First-principles data

| Formula | Symmetry | Theory | DOS at E_F [per eV per atom] |
|---|---|---|---|
| LaMnAl11 | C2/m, monoclinic | r2SCAN | 0.41 |
| La2Rh3IrGe4 | P-4m2, tetragonal | r2SCAN | 0.48 |
| VIrPt2 | P4/mmm, tetragonal | r2SCAN | 0.93 |
| Cs2LiEuI6 | Fm-3m, cubic | r2SCAN+rVV10 | 0.66 |
| CuSn2 | I4/mcm, tetragonal | r2SCAN | 0.38 |
| SrIrCuSi2 | I-4m2, tetragonal | r2SCAN | 0.41 |
| Hf5Zn | P4/mmm, tetragonal | r2SCAN | 1.12 |
| LaCoSi2 | Cmcm, orthorhombic | r2SCAN | 0.48 |
| Ta2MnAl3 | R-3m, rhombohedral | r2SCAN | 0.50 |
| MgZrPd2Al2 | P-3m1, trigonal | r2SCAN | 0.55 |
| LaPdAs | P63/mmc, hexagonal | r2SCAN | 0.12 |
| AlZr4Se8 | F-43m, cubic | r2SCAN | 0.38 |
| SrEuMnO4 | I4mm | r2SCAN+U | 0.76 |
| UPtGe | Imm2, orthorhombic | r2SCAN | 0.47 |
| Co3Ir | Cmmm, orthorhombic | r2SCAN | 0.83 |
| Ba2BiTe4 | C2/m, monoclinic | r2SCAN+rVV10 | 0.33 |
| EuCd(OH)2Cl2 | P3m1, trigonal | r2SCAN | 0.31 |
| Sc8Te | P-62m, hexagonal | r2SCAN | 0.97 |
| Ag2MgGaTe4 | I-4, tetragonal | r2SCAN+rVV10 | 0.70 |
| Zr2BBr2 | R-3m, rhombohedral | r2SCAN+rVV10 | 0.24 |
| K3Ag2MnBr9 | P-3m1, trigonal | r2SCAN+U+rVV10 | 0.26 |
| Ni7InSb2 | I4/mmm, tetragonal | r2SCAN | 0.47 |
| MnFe3P2 | Pm, monoclinic | r2SCAN | 0.46 |
| CeBiNpN2 | I4mm, tetragonal | r2SCAN | 0.39 |
| Cr2MnPt9 | P4/mmm | r2SCAN | 0.95 |
| Y6Bi5Se | C2/m, monoclinic | r2SCAN+rVV10 | 0.20 |
| TiZn2Al | P4/mmm, tetragonal | r2SCAN | 0.35 |
| BaEuPBr | R3m, rhombohedral | r2SCAN+rVV10 | 0.40 |
| Mg7Al3 | C2/m | r2SCAN | 0.36 |
| RhPd14Ga | Amm2 | r2SCAN | 1.15 |
| La3Mg3Pd2In | P-62m, hexagonal | r2SCAN | 0.56 |
| Nb2Co3Ga | P63/mmc, hexagonal | r2SCAN | 0.70 |